Simulation summary

LDA run on Fe (Fm-3m) (remark: doubtful) finished: DOS near E_F (about ±0.2 eV) = 1.599 states/eV per atom, Fermi velocity averaged over the Fermi surface = 3.825 10⁵ m/s
LDA run on TiSSe, 2D sheet, at the lattice parameters of MoSSe finished: DOS near E_F (about ±0.2 eV) = 0.472 states/eV per atom
PBEsol run on tetragonal Rh2ThSi2 (No. 139), -1.2% (100) biaxial strain finished: DOS near E_F (about ±0.2 eV) = 0.514 states/eV per atom, energy difference ΔE with respect to the unstrained lattice = 4.610 meV atom⁻¹, average of the two in-plane principal stresses (tension taken as positive) = -3.731 GPa
r2SCAN run on monoclinic Al3InAs4 (No. 10), external pressure of 5 GPa finished: DOS near E_F (about ±0.2 eV) = 0.203 states/eV per atom
PBE+D3 run on trigonal AlIn2AsSb2 (No. 156) finished: DOS near E_F (about ±0.2 eV) = 0.045 states/eV per atom
PBEsol run on MoNbO4, 2D sheet, under an in-plane biaxial strain of +2.4% finished: DOS near E_F (about ±0.2 eV) = 0.307 states/eV per atom, energy difference ΔE with respect to the unstrained lattice = 25.09 meV atom⁻¹, average in-plane stress σ_2D (+ tensile, − compressive) = 6.854 N/m
PBE run on cubic CaRuO3 (Pm-3m) (remark: doubtful) finished: DOS near E_F (about ±0.2 eV) = 0.433 states/eV per atom
LDA (VWN) run on hexagonal SnMoTe4 (No. 187) finished: DOS near E_F (about ±0.2 eV) = 0.397 states/eV per atom
PBEsol run on cubic lanthanum vanadium trioxide (No. 221) finished: DOS near E_F (about ±0.2 eV) = 0.545 states/eV per atom
PBEsol run on rhombohedral CuW (No. 166), at the lattice parameters of TiCu finished: DOS near E_F (about ±0.2 eV) = 0.596 states/eV per atom, Fermi velocity averaged over the Fermi surface = 5.825 10⁵ m/s
AM05 run on NiAs-type titanium monoantimonide, uniaxial [0001] strain of +3%, laterally clamped finished: DOS near E_F (about ±0.2 eV) = 0.967 states/eV per atom, Fermi velocity averaged over the Fermi surface = 2.492 10⁵ m/s
PBEsol run on cubic Mo3Ta (No. 223) finished: DOS near E_F (about ±0.2 eV) = 0.772 states/eV per atom
PW91 run on V (Im-3m), at 5 GPa finished: DOS near E_F (about ±0.2 eV) = 1.745 states/eV per atom, Fermi velocity averaged over the Fermi surface = 4.017 10⁵ m/s, directionally averaged bare plasma frequency = 8.342 eV, orientation-averaged ρλ product = 3.384 10⁻¹⁶ Ω m² [measured: V (Im-3m) at ambient pressure: plasma energy = 5.29 eV (from infrared Drude fit, optical)]
r2SCAN run on W3NbS8, 2D sheet finished: DOS near E_F (about ±0.2 eV) = 0.280 states/eV per atom
LDA run on cubic nickel monosilicide (No. 198), at the lattice parameters of IrSi finished: DOS near E_F (about ±0.2 eV) = 0.420 states/eV per atom
PBE run on monoclinic BiInCu3Ni3 (No. 6) finished: DOS near E_F (about ±0.2 eV) = 0.529 states/eV per atom